First-principles data

| Crystal | Case | Theory | Remark | Resistance-area product [fΩ m²] | Mean electron reflectivity seen from the lower Mo [%] | R̄ (incident from the upper Al₂Ti) [%] | Specific Landauer conductance (per unit area) [×10¹⁵ S/m²] |
|---|---|---|---|---|---|---|---|
| bcc Mo(110) / Al-terminated Cmmm Al2Ti(001) junction | stacking from bottom to top, 14:4 coincidence cell, strain ≤ 2.4%, close-packed rows rotated by 5° from one crystal to the next | LAK + Landauer transport | the same calculation in r2SCAN missed its lab check on sharp joins of pure metals; an idealized interface | 3.81 | 84.6 | 48.1 | 0.1739 |